Calculated properties

- CsHSe (space group P4/nmm): LAK calculated difference between the direct and fundamental band gaps (LAK) 0.18 eV
- lautite (CuAsS): LAK calculated difference between the direct and fundamental band gaps (LAK) 0.32 eV